{"compound": "CH3CH2I* → C2H5* + I* on Mo(110) precovered with 3.6 PF3/nm²", "system": "A = 1.12 nm²", "method": "RPBE//rev-vdW-DF2", "remark": "not checked against measurements", "reaction energy at infinite separation of the adsorbed species [eV]": -1.84}
{"compound": "Langmuir–Hinshelwood step cyclo[CH(O)CH2CH2CHCHCH2CH2CH](a) + O(a) → cyclo[CCH(O)CH2CH2CHCHCH2CH2](a) + OH(a) over Ir(100)", "method": "optB88-vdW//rev-vdW-DF2", "remark": "not checked against measurements", "reaction energy at infinite separation of the adsorbed species [eV]": -0.95}
{"compound": "hydroxylated HfO2(-111) of the monoclinic phase, with 2.3 terminal and 2.3 bridging OH groups per nm²", "system": "reaction O-H* + O-SiH2(NEt2)* → (O)2SiH2* + HNEt2 (later ligand exchange; following O-H* + SiH2(NEt2)2 → O-SiH2(NEt2)* + HNEt2; the grafted Si is bonded to one O of the surface), simulation cell of area 1.31 nm²", "method": "RPBE//r2SCAN+rVV10", "remark": "not checked against measurements; other bonds change too", "E(separated products) − E(initial state) [eV]": -0.19, "reaction energy to the adsorbed products, before desorption [eV]": 0.25, "gaseous product desorption energy [eV]": -0.45}
{"compound": "detachment of acac from BH2 in BH2OC(CH3)(CHC(CH3)(O))* on Rh(100), with both fragments remaining adsorbed", "system": "acac: acetylacetonate", "method": "optB88-vdW//rev-vdW-DF2", "remark": "not checked against measurements; a lower, chelated state may have been missed", "reaction energy at infinite separation of the adsorbed species [eV]": -0.23}
{"compound": "reaction TiCp2* → Ti(cyclo[CCHCHCHCH])(Cp)* + H* on Si-terminated TiSi(210) (axes b < c < a)", "method": "r2SCAN+rVV10//rev-vdW-DF2", "remark": "this method puts whole depositions too far uphill; the surface itself rearranges; an adsorbate's ring lies on the surface, and has nearly left its metal", "reaction energy at infinite separation of the adsorbed species [eV]": -0.32}
{"compound": "reaction Pt(MeCp)(CH3)3* + H* → Pt(CH3)3* + MeCpH* on Pt(111)", "system": "MeCpH: 1-methylcyclopentadiene", "method": "optB88-vdW//rev-vdW-DF2", "remark": "this method puts whole depositions too far uphill", "reaction energy at infinite separation of the adsorbed species [eV]": -2.15}
{"compound": "reaction Mo(NH3)Cp2* → Mo(NH2)Cp2* + H* on Mo/N-terminated β-Mo2N(001)", "method": "optB88-vdW//rev-vdW-DF2", "remark": "this method puts whole depositions too far uphill; an adsorbate's ring lies on the surface, and has nearly left its metal", "reaction energy at infinite separation of the adsorbed species [eV]": -0.77}
{"compound": "amorphous SiO2 with a surface OH density of 4.1 nm⁻²", "system": "etch step (*O)SiF3 + HCl(g) + NH3(g) → *OH + NH3(g) + SiClF3(g) (HCl breaking the last Si-O back bond, with NH3 as the proton's relay; once the site has reacted with 2 HF), surface Si with pre-reaction bonds to F of 1.56, 1.57 and 1.57 Å and to O of 1.60 Å, of which the 1.60 Å one breaks, lateral cell area 1.45 nm²", "method": "rev-vdW-DF2//r2SCAN+rVV10", "remark": "not checked against measurements; one patch of a glass that a learned potential made; one site of one small amorphous model; the product is barely a minimum; the surface is metastable, as it has a lower form", "adsorbed product complex energy with respect to the isolated reactants [eV]": -0.47, "desorption energy E_des of both gas-phase products [eV]": 0.72}
{"compound": "adsorbed Al(CH3)3 splitting into adsorbed Al(CH3)2 and adsorbed CH3 on the Al-terminated (110) facet of Al3Ta, precovered with 3.6 N(CH3)2 nm⁻²", "system": "A = 1.4 nm²", "method": "rev-vdW-DF2", "remark": "this method puts whole depositions too far uphill; it may split as it lands; the layer rearranges into a higher form than its reference, and a lower one may exist", "reaction energy at infinite separation of the adsorbed species [eV]": -0.20}
{"compound": "Si(001) 2x1 (rest of the surface covered with H)", "system": "reaction F* + H* → HF(g) (recombinative desorption) at facing atoms of two dimer rows (Si-F and Ge-H), simulation cell of area 2.36 nm²", "method": "HSE06-D3(BJ)//r2SCAN+rVV10 with a ωB97M-V cluster correction", "remark": "not checked against measurements; a state with two lone dangling bonds may have a lower, spin-polarized form", "reaction energy to the adsorbed products, before desorption [eV]": 3.04}
{"compound": "otherwise clean Ge(001)-2×1 under +1.5% in-plane strain", "system": "reaction PH2* → PH* + H* (decomposition of an adsorbed fragment; the group's H moves to a surface Ge atom that is two bonds from its site, and its P atom bonds to a surface Ge atom that is two bonds from its site) at the two atoms of one dimer (Ge-PH2 and Ge-H), surface supercell of 2.64 nm²", "method": "HSE06-D3(BJ)//r2SCAN+rVV10", "remark": "not checked against measurements; a state with two lone dangling bonds may have a lower, spin-polarized form", "reaction energy, E(products) − E(reactants) [eV]": 0.57}
{"compound": "elementary reaction cyclo[CH2CH2CH2CH2CH2CH2CHCH]_ads → cyclo[CH2CH2CH2CHCH2CH2CHCH]_ads + H_ads over Al/Cu-terminated eta2-CuAl(001) (axis setting b < c < a)", "method": "rev-vdW-DF2", "remark": "not checked against measurements", "reaction energy at infinite separation of the adsorbed species [eV]": 0.46}
{"compound": "H elimination from adsorbed CH2 to adsorbed CH on Si-terminated IrSi(011) (lattice axes b < a < c) carrying 7.6 preadsorbed Si/nm²", "system": "A = 1.57 nm²", "method": "r2SCAN+rVV10//rev-vdW-DF2", "remark": "not checked against measurements", "reaction energy at infinite separation of the adsorbed species [eV]": -0.60}
{"compound": "the reaction SiBrN(CH3)2* → SiN(CH3)2* + Br* on Si-terminated C49-TiSi2(021) (axes a < c < b)", "method": "optB88-vdW//rev-vdW-DF2", "remark": "not checked against measurements", "reaction energy at infinite separation of the adsorbed species [eV]": -0.47}
{"compound": "BSG dielectric containing four boron atoms per 15 silicon atoms (represented by Si30B8O72)", "system": "reaction Si-O + HCl → Si-Cl + H-O of one molecule with one Si-O bond, scission of a representative 1.62 Å bond, with 4 O around the attacked silicon and 2 Si subtending 151° at the leaving oxygen", "method": "r2SCAN on r2SCAN+rVV10 geometries", "remark": "the same calculation in r2SCAN+rVV10 missed its lab check on reaction energies; the glass is a bond-switching model", "ΔE_rxn (vs. free molecule + empty glass, negative = favourable) [eV]": 1.42}
{"compound": "surface step CH2CH* → CH2* + CH* on molybdenum/silicon-terminated tetragonal MoSi2(110)", "method": "rev-vdW-DF2", "remark": "not checked against measurements", "reaction energy at infinite separation of the adsorbed species [eV]": -0.68}